{"formula": "In-Zn-O in the amorphous phase (In:Zn at. ratio 1:3)", "case": "O atom (neighbours Zn at 1.86 Å (which has 3 O), Zn at 1.95 Å (4 O), Zn at 2.02 Å (4 O), Zn at 2.12 Å (5 O); 2.69 Å from the defect) at an O vacancy (charge +2; the missing O was bonded to 1 In and 3 Zn; nearest metals Zn at 2.2 Å, Zn at 2.4 Å, Zn at 2.4 Å, In at 2.6 Å and Zn at 3.1 Å)", "xc": "HSE06 on r2SCAN geometries", "remark": "such values missed their lab check; a learned potential made the glass", "¹⁷O quadrupolar coupling constant C_Q [MHz]": 3.44, "EFG asymmetry parameter η": 0.77}
{"formula": "GaN (gallium mononitride)", "case": "Pd_{Ga} center, charge -1, spin 1, about Cs symmetry, nucleus: N with 3 Ga at 1.87 to 1.91 Å and 1 Pd at 2.15 Å, 2.15 Å from the atom with the most spin, mean of 2 alike", "xc": "r2SCAN on HSE06 geometries", "remark": "in a test radical the isotropic part was over 25% off the all-electron value", "isotropic hyperfine parameter A_iso of ¹⁴N [MHz]": 6.42, "dipolar hyperfine coupling T of ¹⁴N (A∥ = A_iso + 2T) [MHz]": 2.41}
{"formula": "amorphous In-Zn oxide (In:Zn = 2:1)", "case": "Zn atom (bonded to 4 O; 3.72 Å from the defect) at interstitial H (charge -1; as H on metal; nearest metals In at 1.7 Å, Zn at 1.8 Å, In at 2.1 Å, In at 3.3 Å and In at 3.4 Å)", "xc": "LAK on r2SCAN geometries", "remark": "such values missed their lab check; a learned potential made the glass; usually not the lowest form at this charge", "⁶⁷Zn NQCC (C_Q) [MHz]": 42.7}
{"formula": "substitutionally Ta-doped Zn2SnO4 (P4122) (12.5% of Sn sites, 1.5×10²¹ cm⁻³)", "case": "periodic charge-neutral doping, pristine r2SCAN lattice constants, SOC not included", "xc": "HSE06 on r2SCAN geometries", "remark": "not checked against measurements", "E_F − E_C (rigid-band approximation, undoped host at the same electron concentration) [eV]": 1.385, "density of states at E_F with the host bands unperturbed and E_F shifted to give the same electron concentration [per eV per cm³]": 2.2e+21}
{"formula": "V_O+F near the SiO2/Si0.5Ge0.5(001) interface, with the Si0.5Ge0.5 strained to Si", "case": "0.3 Å from interface 1 on the Si0.5Ge0.5 side", "xc": "HSE", "remark": "one site in one model", "total spin magnetic moment (q = -1) [Bohr magnetons]": 0.00, "d(F–Si), shortest bond of the F atom, q = -1 [Å]": 1.626, "q_IAO(F), charge state -1 [e]": -0.55}
{"formula": "NiSi2 (nickel disilicide)", "sg": "Fm-3m", "case": "iridium diffusion via vacancies, Ir substituting for Si together with an Si vacancy as the initial state, whose lowest-energy solute-vacancy complex places Ir on an Ni site", "xc": "r²SCAN", "remark": "not checked against measurements; an upper bound; activation energies built on it missed their lab check", "migration energy for three-dimensional diffusion [eV]": 1.55, "peak energy of the highest impurity–vacancy exchange step, measured from the most strongly bound impurity–vacancy pair [eV]": 1.07}
{"formula": "gaseous SnH3(NEt2)", "case": "name: (diethylamido)trihydridotin", "xc": "binary-encounter-Bethe (BEB) theory on G0W0 levels//ωB97X-D3(BJ)", "remark": "not checked against measurements", "electron-impact TICS at 70 eV [Å²]": 19.7, "electron-impact TICS at 100 eV [Å²]": 18.9, "electron-impact TICS at 200 eV [Å²]": 14.6, "electron-impact TICS at 500 eV [Å²]": 8.37, "electron-impact TICS at 1000 eV [Å²]": 5.02}
{"formula": "gas-phase reaction WCl5 + SiH3NHSiH3 → W(N(SiH3)2)Cl4 + HCl", "case": "second reactant: a molecular model of an imide bridge; surface modeled: silicon nitride", "xc": "ωB97X-D3(BJ)", "entropy of reaction at 298 K and 1 bar [J/(mol K)]": -37.1}
{"formula": "monoclinic HfO2", "sg": "P21/c", "case": "Al on Hf's site next to interstitial Cu, charge -1, spin 1/2, about C1 symmetry, nucleus: Hf with 7 O at 2.04 to 2.27 Å, 4.53 Å from the atom with the most spin", "xc": "HSE", "remark": "this charge is never the stable one", "N↑ − N↓ in the atom's Voronoi cell [electrons]": 0.015, "s-orbital spin population in the atom's PAW sphere [electrons]": 0.001, "atomic p spin population ρ_p (PAW sphere) [electrons]": 0.001, "atomic d spin population ρ_d (PAW sphere) [electrons]": 0.014}
{"formula": "bilayer model 2 of a-SiO2 on top of a-InGaZnO4", "case": "O atom (bonded to 1 H at 0.96 Å, 1 Ga at 2.05 Å and 1 In at 2.07 Å; bonded to the added H; 0.9 Å into the amorphous InGaZnO4 from the interface) at interstitial H (charge +1; 0.6 Å into the amorphous InGaZnO4 from the interface) in a stack", "xc": "HSE06 ΔSCF", "remark": "atoms' shifts narrowly missed their lab check; one small model of the interface; atoms move off their sites", "O 1s XPS peak shift toward higher binding energy from the average position inside the amorphous InGaZnO4 before the defect is introduced [eV]": 1.79}
{"formula": "HCOOH(ads) → HCOO(ads) + H(ads) on Ru(0001) at a C2H5 precoverage of 4.9 nm⁻²", "case": "in-plane cell area 1.02 nm²", "xc": "RPBE//rev-vdW-DF2", "remark": "the layer has a lower arrangement that the search missed; the search may have missed a lower arrangement of the layer", "reverse activation barrier from the separately adsorbed products [eV]": 1.60, "ΔE_TS relative to the clean surface (gas-phase reference for both) [eV]": 0.65}
{"formula": "transition state of the gas-phase silylation Cu(acac)2 + SiH2Cl2 → Cu(SiHCl2)(acac) + Hacac", "case": "doublet path; Hacac: acetylacetone (enol), acac: acetylacetonate", "xc": "ωB97X-D3(BJ)", "bond-forming H···O distance [Å]": 1.31, "Mayer bond order (MBO) of the H–O bond being formed": 0.31}